Computed values

Crystal, Symmetry, Method, Calculated VBM–CBM gap [eV]
monoclinic In4Al3GaN8, Pm, HSE06@PBE, 1.8